First-principles data

Q: What does GGA-PBE give for MgS5Zn4 [#160] ((0001) biaxial strain, ε = +1%)?
A: The unit cell dimension a is 3.920 Å, the lattice constant c is 47.41 Å, the density is 3.522 g/cc, the average distance from each atom to its closest neighbor is 2.371 Å, the shortest Mg–neighbor distance in the first coordination shell is 2.422 Å and the maximum distance from Mg to its first-shell neighbors is 2.470 Å.